rSCAN run on tetragonal Nb₂CN (P4/mmm) (remark: doubtful: it includes the strain energy of another functional's geometry) finished: energy of mixing from NbC and NbN in the Fm-3m structure = -9.217 meV/atom